Computed values

Re2As3P5 (space group P1) by r2SCAN -> volume per atom 17.3 A^3/atom
BaAgO2 (space group Cmmm, #65) by MACE-MPA-0 (machine-learned potential) -> volume per atom 18.5 A^3/atom
CsCl2 (space group C2/m, #12) by HSE06 -> volume per atom 42.8 A^3/atom
YBrCl2 (space group P1) by HSE06+D3 -> volume per atom 33.3 A^3/atom
RuAu (space group P-3m1, #164) by r2SCAN -> volume per atom 15.7 A^3/atom
RhB (space group P63/mmc, #194) by HISS -> volume per atom 9.8 A^3/atom
Ga4Al3NP6 (space group R3m, #160) by SevenNet-0 (machine-learned potential) -> volume per atom 19.4 A^3/atom
Sn2GeSi9 (space group P3m1, #156) by GFN1-xTB (tight binding) -> volume per atom 23.5 A^3/atom